With PET-OMat-S (machine-learned potential), we obtain for monoclinic Ge2Pt2Si [Cm] a lowest zone-center optical phonon frequency (negative if imaginary) of 36.49 cm^-1.